Computed values

r2SCAN+rVV10 predicts that the reaction Zr* + 4 F* + 2 SiH4(g) → Zr vacancy + ZrH2F2(g) + 2 SiH3F(g) at a top Zr atom (originally bonded to 6 F; already out on the surface, 6.4 Å from its lattice site) on fluorinated m-ZrO2(-111) with 18.0 F/nm² (restructured surface, 1.33 nm² supercell) (remark: this method missed its lab check on which materials etch; the surface has many rebuilt forms, and lower ones may exist; the surface is metastable, as it has a lower form) has a ΔE_overall per atom removed of 4.85 eV.

r2SCAN+rVV10 predicts that the etch reaction ScF3(s) + DME(g) → ScF3(DME)(g) (DME = 1,2-dimethoxyethane) of bulk ScF3 crystal (space group Pm-3m) has a ΔE_overall per atom removed of 1.76 eV.

RPBE//r2SCAN+rVV10 gives the etch reaction LaF3(s) + 2 Hacnac(g) → LaF(acnac)2(g) + 2 HF(g) (acnac = 4-iminopent-2-en-2-olate) of bulk LaF3 crystal (space group P-3c1) (remark: only r2SCAN+rVV10 has a lab check's verdict) a ΔE_overall per atom removed of 2.95 eV.

r2SCAN+rVV10 gives the reaction Zr* + 4 F* + Hacnac(g) → Zr vacancy + ZrF3(acnac)(g) + HF(g) (acnac = 4-iminopent-2-en-2-olate) at a top Zr atom (originally bonded to 6 F) on β-ZrF4(100) (1.54 nm² cell) (remark: this method missed its lab check on which materials etch) a ΔE_overall per atom removed of 3.29 eV.

rev-vdW-DF2//r2SCAN+rVV10 predicts that the reaction Hf* + 4 F* + en(g) → Hf vacancy + HfF4(en)(g) (en = ethylenediamine) at a top Hf atom (originally bonded to 6 F) on HfF4(100) slab (lateral cell area of 1.52 nm²) (remark: not checked against measurements) has a ΔE_overall per atom removed of 0.91 eV.

HSE06-D3(BJ)//r2SCAN+rVV10 gives the etch reaction LaCl3(s) + en(g) → LaCl3(en)(g) (en = ethylenediamine) of bulk LaCl3 crystal (space group P63/m) (remark: only r2SCAN+rVV10 has a lab check's verdict) a ΔE_overall per atom removed of 1.54 eV.

r2SCAN+rVV10 predicts that the reaction Al* + 3 F* + CH4(g) → Al vacancy + AlF2(CH3)(g) + HF(g) at a top Al atom (originally bonded to 3 F and 3 O) on fluorinated α-Al2O3(0001) with 10.2 F/nm² (restructured surface, 1.37 nm² supercell) (remark: this method missed its lab check on which materials etch; the surface has many rebuilt forms, and lower ones may exist) has a ΔE_overall per atom removed of 6.57 eV.

rev-vdW-DF2//r2SCAN+rVV10 predicts that the etch reaction GaF3(s) + 2 CH3SH(g) → GaF(SCH3)2(g) + 2 HF(g) of bulk GaF3 crystal (space group R-3c) (remark: only r2SCAN+rVV10 has a lab check's verdict) has a ΔE_overall per atom removed of 1.76 eV.

HSE06-D3(BJ)//r2SCAN+rVV10 gives the reaction Hf* + 4 F* + HI(g) → Hf vacancy + HfF3I(g) + HF(g) at a top Hf atom (originally bonded to 6 F) on amorphous HfOF2 (lateral cell area of 1.39 nm²) (remark: r2SCAN+rVV10 missed its lab check on which materials etch; one site of one small amorphous model) a ΔE_overall per atom removed of 2.77 eV.

RPBE//r2SCAN+rVV10 predicts that the etch reaction AlF3(s) + 2 N2H4(g) → AlF3(N2H4)2(g) of bulk AlF3 (space group R-3c) (remark: only r2SCAN+rVV10 has a lab check's verdict) has a ΔE_overall per atom removed of -0.30 eV.

HSE06-D3(BJ)//r2SCAN+rVV10 gives the etch reaction CuCl2(s) + CF3COOH(g) → CuCl(CF3COO)(g) + HCl(g) of bulk CuCl2 (space group C2/m) (remark: only r2SCAN+rVV10 has a lab check's verdict) a ΔE_overall per atom removed of 2.24 eV.

ωB97M-V//r2SCAN+rVV10 predicts that the reaction Ti* + 4 F* + 4 HNMe2(g) → Ti vacancy + Ti(NMe2)4(g) + 4 HF(g) at a top Ti atom (originally bonded to 4 O and 2 F) on fluorinated anatase TiO2(101), with 10.3 F per nm² (1.16 nm² cell) (remark: r2SCAN+rVV10 missed its lab check on which materials etch) has a ΔE_overall per atom removed of 7.68 eV.

r2SCAN+rVV10 gives the reaction Hf* + 4 F* + 4 Si(CH3)3(OCH3)(g) → Hf vacancy + Hf(OCH3)4(g) + 4 SiF(CH3)3(g) at a top Hf atom (originally bonded to 6 F) on HfF4(-111) slab (lateral cell area of 1.78 nm²) (remark: this method missed its lab check on which materials etch) a ΔE_overall per atom removed of 2.66 eV.

r2SCAN+rVV10 gives the reaction Co* + 2 Cl* + CH3CN(g) → CoCl2(CH3CN)(g) at the added Co atom (originally bonded to 4 Cl) on CoCl2(10-14) with one added CoCl2 unit (1.49 nm² cell) (remark: not checked against measurements) a ΔE_overall per atom removed of 0.40 eV.

RPBE//r2SCAN+rVV10 predicts that the reaction Cu* + Cl* + TMEDA(g) → Cu vacancy + CuCl(TMEDA)(g) (TMEDA = tetramethylethylenediamine) at a top Cu atom (originally bonded to 3 Cl) on CuCl(110) slab (lateral cell area of 1.60 nm²) (remark: not checked against measurements; the whole slab distorted, so it may not be the real surface) has a ΔE_overall per atom removed of 0.05 eV.

ωB97M-V//r2SCAN+rVV10 gives the reaction Hf* + 4 Cl* + 3 NH3(g) → Hf vacancy + HfCl(NH2)3(g) + 3 HCl(g) at a top Hf atom (originally bonded to 4 O and 3 Cl) on chlorinated (-111)-oriented slab of monoclinic HfO2 with 9.2 × 10¹⁴ chlorine atoms per cm² (lateral cell area of 1.31 nm²) (remark: r2SCAN+rVV10 missed its lab check on which materials etch; includes the strain of a crowded layer; may include a rearrangement of the surface) a ΔE_overall per atom removed of 4.62 eV.

r2SCAN+rVV10 gives the reaction Mg* + 2 F* + NMe3(g) → Mg vacancy + MgF2(NMe3)(g) at a top Mg atom (originally bonded to 5 F) on MgF2(110) slab (lateral cell area of 1.58 nm²) (remark: not checked against measurements) a ΔE_overall per atom removed of 4.83 eV.

HSE06-D3(BJ)//r2SCAN+rVV10 gives the reaction Sn* + 4 F* + 3 SiBr4(g) → Sn vacancy + SnFBr3(g) + 3 SiFBr3(g) at a top Sn atom (originally bonded to 6 F) on SnF4(001) slab (lateral cell area of 1.65 nm²) (remark: r2SCAN+rVV10 missed its lab check on which materials etch) a ΔE_overall per atom removed of 0.83 eV.

r2SCAN+rVV10 predicts that the etch reaction CdF2(s) + 2 CH3OH(g) → Cd(OCH3)2(g) + 2 HF(g) of bulk CdF2 crystal (space group Fm-3m) has a ΔE_overall per atom removed of 4.14 eV.

RPBE//r2SCAN+rVV10 gives the etch reaction MnCl2(s) + 2 PF3(g) → MnCl2(PF3)2(g) of bulk MnCl2 crystal (space group R-3m) (remark: only r2SCAN+rVV10 has a lab check's verdict) a ΔE_overall per atom removed of 0.77 eV.

HSE06-D3(BJ)//r2SCAN+rVV10 gives the reaction Y* + 3 F* + H2(g) → Y vacancy + YHF2(g) + HF(g) at a top Y atom (originally bonded to 3 O and 3 F) on fluorinated (111) facet of bixbyite Y2O3 carrying 3.1 F per square nanometre (lateral cell area of 1.94 nm²) (remark: r2SCAN+rVV10 missed its lab check on which materials etch) a ΔE_overall per atom removed of 10.78 eV.

rev-vdW-DF2//r2SCAN+rVV10 gives the etch reaction PdCl2(s) + N2H4(g) → PdCl2(N2H4)(g) of bulk PdCl2 (space group Pnnm) (remark: only r2SCAN+rVV10 has a lab check's verdict) a ΔE_overall per atom removed of 0.74 eV.

r2SCAN+rVV10 predicts that the reaction Ba* + 2 F* + 2 Si(CH3)3(OCH3)(g) → Ba vacancy + Ba(OCH3)2(g) + 2 SiF(CH3)3(g) at a top Ba atom (originally bonded to 7 F) on BaF2(111) slab (lateral cell area of 1.48 nm²) (remark: this method missed its lab check on which materials etch) has a ΔE_overall per atom removed of 6.42 eV.

r2SCAN+rVV10 predicts that the reaction Pb* + 2 F* + HCOOH(g) → Pb vacancy + PbF(HCOO)(g) + HF(g) at a top Pb atom (originally bonded to 7 F) on PbF2 (β polymorph), (111) surface (lateral cell area of 1.35 nm²) (remark: this method missed its lab check on which materials etch; may include a rearrangement of the surface; the vacancy's form may be peculiar to r2SCAN+rVV10) has a ΔE_overall per atom removed of 2.55 eV.